Within LDA, NiCu5 (C2/m) (under biaxial strain of +2% in the (001) plane) is found to have an average volume per atom of 11.0 Å³/atom.
V2WTiO8 (Pm) was studied in SevenNet-l3i5 (machine-learned potential), where its average volume per atom equals 11.0 Å³/atom.
Within PBE, CdZnO2 (P3m1) (+1% biaxial strain in the (0001) plane) (remark: without LO-TO splitting) is found to have a maximum zone-center phonon frequency (no LO-TO splitting) of 499 cm⁻¹.
Within MS2, 2H-SiC is found to have a theoretical minimum direct energy gap of 4.387 eV. In the lab, SiC (cubic, F-43m) shows a smallest direct gap of 6.0 eV (300 K).